Ca2Cu5Al5 in Pmmm by r2SCAN meta-GGA → DOS(EF) 0.36 per eV per atom
U3RbCs4O12 in Im-3m, cubic by r2SCAN meta-GGA → DOS(EF) 0.52 per eV per atom
NbFeS5 in P2_1/m, monoclinic by r2SCAN+rVV10 → DOS(EF) 0.21 per eV per atom
CuSc3S in Cmcm, orthorhombic by r2SCAN meta-GGA → DOS(EF) 0.57 per eV per atom
Zn3CoY4 in P4/mmm, tetragonal by r2SCAN meta-GGA → DOS(EF) 0.71 per eV per atom
InBa2TeO6 in Fm-3m, cubic by r2SCAN meta-GGA → DOS(EF) 0.10 per eV per atom
Ga7RhCa2 in P-4m2, tetragonal by r2SCAN meta-GGA → DOS(EF) 0.36 per eV per atom
ZnFeMg14 in Amm2, orthorhombic by r2SCAN meta-GGA → DOS(EF) 0.40 per eV per atom
CrTi2Se6 in C2/m by r2SCAN+rVV10 → DOS(EF) 0.23 per eV per atom
AuCuSr2P2 in P-6m2, hexagonal by r2SCAN meta-GGA → DOS(EF) 0.10 per eV per atom
RhPdPt in P3m1 by r2SCAN meta-GGA → DOS(EF) 1.37 per eV per atom
Mn2P5O15 in P2/c, monoclinic by r2SCAN+U → DOS(EF) 0.13 per eV per atom